DFT results

Within B3LYP-D4/C-PCM with no outer waters, aqueous [NbO(OH)2(H2O)3]⁺ (distorted octahedral, singlet) is found to have a bond distance d(O–H) for the H with the most positive atomic charge of 0.972 Å, a zero-point vibrational energy of 267.8 kJ/mol and a CN_Nb of 6.
the gas-phase reaction InEt3 + NH3 → InEt2(NH2) + C2H6 was studied in ωB97M-V//PBE0-D3(BJ) (remark: not checked against measurements), where its 298 K reaction enthalpy equals -54.7 kJ/mol, its Gibbs free energy change of the reaction at 298 K and 1 bar equals -53 kJ/mol, its Gibbs free energy change of the reaction at 500 K and 1 bar equals -54 kJ/mol and its Gibbs free energy change of the reaction at 700 K and 1 bar equals -55 kJ/mol.
Within LAK on r2SCAN geometries, an O atom (bonded to 1 In, 1 Ga and 1 Zn at 1.83 to 2.12 Å) in amorphous InGaZnO4 of low density (4.75 g/cm³) (defect-free, quenched sample 1) (remark: such values missed their lab check; a learned potential made the glass; the sign means little, as η is near 1) is found to have a ¹⁷O quadrupole coupling C_Q (eQV_zz/h) of -4.81 MHz.
The band of the bend of NH bonded to two Si (one mode per cell) at the reacting site after the step N-H* + SiMe3(NMe2) → N-SiMe3* + HNMe2 on α-cristobalite SiO2(101) with 4.9 NH2 per nm² (1.6 nm² cell) was studied in DFT-PBEsol (remark: not checked against measurements; one of several forms of this termination; the product may have lower forms), where its surface-normal component of the infrared intensity per cell equals 60 km/mol.